DFT results

According to DFT (PBEsol), WGe3O8 [Immm] has a transverse speed of sound in a polycrystal of 4.158 km/s and an elastic Debye temperature of 634.4 K.
According to HSE06+D3(BJ), Hg2AsI2 [P-1] has a transverse speed of sound in a polycrystal of 1.130 km/s and an elastic Debye temperature of 118.1 K.
According to DFT (PBEsol), HgBeS2 [Pmc21] has a transverse speed of sound in a polycrystal of 2.316 km/s and an elastic Debye temperature of 289.4 K.
At the PET-OMat-S (machine-learned potential) level, Cu2SiTeS2 [Cc] shows a transverse speed of sound in a polycrystal of 2.454 km/s and an elastic Debye temperature of 299.2 K.
At the DFT (PBEsol) level, Si2CGe [Fmm2] shows a transverse speed of sound in a polycrystal of 4.246 km/s and an elastic Debye temperature of 554.3 K.
At the DFT (r2SCAN) level, CdCa3BaTe5 [Cm] shows a transverse speed of sound in a polycrystal of 1.700 km/s and an elastic Debye temperature of 174.7 K.
According to optPBE-vdW, Ru3Co3Ta2 [Fmmm] has a transverse speed of sound in a polycrystal of 3.053 km/s and an elastic Debye temperature of 425.4 K.
According to DFT (PBEsol), Zn2Cd2MgS5 [Imm2] has a transverse speed of sound in a polycrystal of 2.349 km/s and an elastic Debye temperature of 280.8 K.
At the hybrid DFT (HSE06) level, Be2Zn3CdS4Te2 [P1] shows a transverse speed of sound in a polycrystal of 2.668 km/s and an elastic Debye temperature of 319.2 K.
According to hybrid DFT (HSE06), TiNbSi2 [Amm2] has a transverse speed of sound in a polycrystal of 4.338 km/s and an elastic Debye temperature of 584.2 K.
According to DFT (PBEsol), InAlLa2Ca4O2 [I4/mmm] has a transverse speed of sound in a polycrystal of 3.122 km/s and an elastic Debye temperature of 360.4 K.
According to DFT (PBEsol), Ba2V2Se2OF2 [I4/mmm] (remark: not the ground state; doubtful: it relaxed to a cell whose proportions differ from the given one's by over 8%) has a transverse speed of sound in a polycrystal of 2.772 km/s and an elastic Debye temperature of 351.5 K.